First-principles data

triclinic Fe11O12 (space group P-1)
functional: r2SCAN+U, with HSE06's ε∞
wavenumber of the highest vibrational mode at the Brillouin zone center with TO–LO splitting: 607 1/cm
zero-frequency birefringence: 0.807